Simulation summary

Compound, Space group, Case, Functional, CBM depth below vacuum [eV]
PbSnS2, C2/m, "(010) surface, 4.1 Å film", HISS, 3.12
Zn2HgTe3(0 1 0), Cc, 6.6 Å thick layer, PBEsol, 3.75